## amorphous multicomponent oxide with In, Ga and Zn cations in a mole ratio of 1:2:1, Zn atom (bonded to 5 O; to 4 O without the defect; 3.60 Å from the defect) at interstitial H (charge -1; as a hydroxyl; nearest metals Ga at 2.5 Å, Ga at 2.5 Å, Ga at 2.8 Å, In at 2.8 Å and In at 3.0 Å)
DFT-r2SCAN results
remark: not checked against measurements; a learned potential made the glass; it may ionize in a larger cell; metals trap two of the electrons, and in HSE06 such forms are almost never as stable as charge +1; includes a lasting rearrangement of the glass; without the cell's charged background, about 0.2 eV higher per unit of positive charge; with the core hole its sign may differ
initial-state Zn 1s binding-energy shift (relative to its element's mean in the defect-free film): 0.00 eV
initial-state Zn 1s binding-energy shift (relative to the same atom without the defect): -0.21 eV

## gas-phase conversion of AlH(CH3)2 to AlH(CH3)Br via protonolysis by HBr with release of CH4
r2SCAN-D4//ωB97X-D3(BJ) results
remark: the same calculation in ωB97M-V missed its lab check on activation energies
activation enthalpy at 298 K (from separated reactants, singlet path): -20.4 kJ/mol

## reaction AlCpCl* → AlCl* + (Cp)* on Al/Ru-terminated RuAl(110)
harmonic transition-state theory on RPBE//rev-vdW-DF2 results
log10 of the backward rate constant in s⁻¹ (300 °C, per site at unit coverages): 8.0

## the aqueous cleavage of the Si-Ge bond of Si(GeH3)(OH)2-GeH3 (a cluster model of SiGe) by HF2⁻, 4 further explicit waters, etchant at 1 mol/L, associative path
LC-ωPBE-D3(BJ)/SMD//B3LYP-D4 results
remark: this method missed its lab check; the change with temperature is unreliable; ωB97M-V's barriers for Ge and SiGe are far above those from measured etch rates
log10 of the Eyring rate per bond in s⁻¹ (80 °C, 1 mol/L of etchant): 3.3

## a-InZnO (In:Zn = 1:3), O atom (bonded to 4 Zn; 3.26 Å from the defect) at an O vacancy with one H 3.0 Å away (charge -1; as H on metal; the missing O was bonded to 1 In and 3 Zn; the metals nearest to the vacant site are Zn at 1.4 Å, Zn at 1.5 Å, In at 2.1 Å, Zn at 2.5 Å and Zn at 3.2 Å)
LAK on r2SCAN geometries results
remark: such values missed their lab check; a learned potential made the glass; it may ionize in a larger cell; metals trap two of the electrons, and in HSE06 such forms are almost never as stable as charge +1
quadrupole coupling C_Q of ¹⁷O: -1.87 MHz

## In_3 on unpassivated Ge(100) p(2×2) (buckled-dimer reconstruction), without surface reaction
DFT-PBEsol results
remark: the same calculation in r2SCAN+rVV10 missed its lab check; may include a change of the surface itself
energy of the heaped or upright form less the flat-lying form: 1.17 eV

## a-SiO2 (4.1 OH/nm²), band of the antisymmetric C-H stretch of CH2 bonded to two C (mixed with the antisymmetric C-H stretch of CH2 bonded to C and Si; one mode per cell) at the reacting site before the step O-H* + O-Si(nPr)Cl2* → (O)2Si(nPr)Cl* + HCl (earlier: Si(nPr)Cl3 binds at O-H and loses Cl as HCl), A_cell = 1.5 nm²
r2SCAN+rVV10 results
remark: one small patch, and a learned potential made the glass
mean length of the stretching bonds: 1.095 Å
Cartesian force constant between the bond's two atoms (along the bond): 29.2 eV/Å²
share of the named motion in the band: 59 %

## Ti2CN [I41/amd], one F atom captured by the N monovacancy, F coordination: 6 Ti, incl. E_f(V_N) vs. elemental N, F source: HF, H2 released
PBEsol on rescaled r2SCAN geometries results
remark: not checked against measurements
solution energy (without zero-point energy): 2.01 eV
solution energy (with zero-point energy from r2SCAN): 1.94 eV

## NH3* → NH2* + H* on Rh(111) precovered with 9.9 CO/nm², lateral cell area: 1.01 nm²
optB88-vdW//rev-vdW-DF2 results
remark: the same calculation in rev-vdW-DF2 missed its lab check on clean surfaces' barriers
activation barrier from the adsorbed reactant: 2.02 eV
reverse activation barrier from the separately adsorbed products: 0.94 eV
energy of the transition state relative to the gas-phase reactant: 0.48 eV
energy of the transition state less that on the clean surface, both relative to the gas: 0.19 eV

## ordered Hf0.5Zr0.5O2 [Pc], silicon–oxygen complex (Si_{Hf}–O_{i}), polar orthorhombic phase, Hf and Zr in alternate (001) planes, charge +2, at a 4-fold site of O, C1 symmetry, local vibrational mode: the highest of 5, mainly a stretch of O-O
HSE06 at r2SCAN's lattice results
remark: its lab check passed, but had no case like this
harmonic wavenumber: 1034 cm-1

## silicon, zinc–fluorine complex (Zn_{Si}–F_{i}), total magnetic moment 2 μB for q = +1 and 1 μB for q = 0
DFT-r2SCAN results
remark: the spin is unsure; one charge would lose its carrier to a band
mass-weighted displacement ΔQ between the charge states (+1/0): 2.77 amu^½ Å
largest displacement of an atom between the charge states (+1/0): 0.47 Å

## gaseous SiH2(NHtBu), name: (tert-butylamido)dihydridosilicon
binary-encounter-Bethe (BEB) theory on Hartree-Fock orbitals with an ωB97M-V threshold results
remark: this method missed its lab check
peak total electron-impact ionization cross section: 16.7 Å²